First-principles data

| compound | space group | functional | volume [Å³ per atom] |
|---|---|---|---|
| LuZn3InO6 | R3m | SevenNet-l3i5+D3(BJ) (machine-learned potential) | 13 |